DFT results

r²SCAN run on amorphous In-Ga-Zn oxide (In:Ga:Zn = 2:3:1), O atom (bonded to 1 In and 2 Ga; 3.88 Å from the defect) at interstitial H (charge +1; as a hydroxyl; nearest metals Ga at 2.5 Å, In at 2.7 Å, In at 2.9 Å, Zn at 3.1 Å and Ga at 3.1 Å) (remark: not checked against measurements; a learned potential made the glass; without the cell's charged background, about 0.2 eV higher per unit of positive charge; with the core hole its sign may differ) finished: O 1s BE shift (initial state only) vs. mean O BE of the defect-free film = -0.17 eV, initial-state O 1s core-level binding energy shift relative to the same atom in the defect-free structure = 0.10 eV